| compound | space group | case | method | remark | isotope shift of the harmonic wavenumber (¹³C in place of ¹²C at the defect's C) [cm-1] |
|---|---|---|---|---|---|
| alpha-Al2O3 | R-3c | C on Al's site next to Cl on O's site, charge +2, C1 symmetry, local vibrational mode: the 2nd highest of 3 | r2SCAN | its lab check passed, but had no case like this | -41.5 |